Computed values

At the hybrid DFT (HSE06) level, hexagonal BaCuSi [P-6m2] shows a theoretical band gap of 0.00 eV.
According to hybrid DFT (HSE06), trigonal Sn₂As₂Te₅ [P-3m1] (ε_biax = -1% in the (0001) plane) has a theoretical band gap of 0.30 eV.
At the DFT-PBEsol level, trigonal SrMn₂P₂ [P-3m1] (constrained to the CaMn₂P₂ lattice) shows a theoretical band gap of 0.00 eV.
At the hybrid DFT (HSE06) level, MoWSe2Te2 [P-6m2] shows a theoretical band gap of 0.96 eV.
At the B3LYP+SOC level, Ga8TeSe7 [P3m1] shows a theoretical band gap of 1.40 eV.
At the HSE06+D3 level, Sr2CdI6 [P-31m] shows a theoretical band gap of 3.52 eV.
According to mBJ, arsenopyrite-type RuSbS has a theoretical band gap of 1.05 eV.
At the DFT (r2SCAN) level, tetragonal Ca₃CuAg₂ [P4/mmm] shows a theoretical band gap of 0.00 eV.
According to hybrid DFT (HSE06), Sr2GeS4 [P21/m] has a theoretical band gap of 3.48 eV.
At the AM05 level, monoclinic VReSb₄ [Cm] shows a theoretical band gap of 0.00 eV.
In the lab, Ta2O5 (phase not stated) at ambient pressure shows a band gap of 3.9 eV. At the SOGGA level, B-tantala (pressure: 3 GPa) shows a theoretical band gap of 3.21 eV.
According to r²SCAN+rVV10, rhombohedral SrAg₂PbCl₆ [R-3] (pressure: 4.5 GPa) has a theoretical band gap of 3.49 eV.
According to PBEsol+DMFT, tetragonal Ta₆Mn₄CoPd [I4/mmm] has a theoretical band gap of 0.00 eV.
According to hybrid DFT (HSE06), orthorhombic SeO₂ (selenium(IV) oxide) [Fdd2] has a theoretical band gap of 3.77 eV.
At the hybrid DFT (HSE06) level, monoclinic BaGeP₂Se₈ [C2/m] shows a theoretical band gap of 0.00 eV.
According to DFT (r2SCAN), 2H-tantalum(IV) sulfide (+3% [1-100] uniaxial strain) has a theoretical band gap of 0.00 eV.
According to r²SCAN0+SOC, triclinic RbCdSbBr₃Cl₃ [P1] (+1.6% [100] uniaxial strain, lateral dimensions fixed) has a theoretical band gap of 4.55 eV.
As measured, Mg2GeO4 (spinel, Fd-3m) has an optical gap of 5.1 eV (film, spectroscopic ellipsometry). At the DFT (LDA) level, spinel magnesium orthogermanate (under biaxial strain of +2% in the (001) plane, other dimensions fixed) shows a theoretical band gap of 3.16 eV.
At the mBEEF level, cubic W₂MoRu [Fm-3m] shows a theoretical band gap of 0.00 eV.
According to hybrid DFT (HSE06), hexagonal RuZn₂Ga [P6₃/mmc] has a theoretical band gap of 0.00 eV.
At the hybrid DFT (HSE06) level, tetragonal LaPdGe₂Sn [I4mm] shows a theoretical band gap of 0.00 eV.
According to HISS+SOC, CaSnSeO6 [P312] has a theoretical band gap of 5.66 eV.
At the DFT-PBEsol level, monoclinic RhCuTe₄ [P2/m] (+0.8% [100] uniaxial strain) shows a theoretical band gap of 0.00 eV.
According to DD-r²SCANH, LaBiO2I2 [P4mm] has a theoretical band gap of 2.83 eV.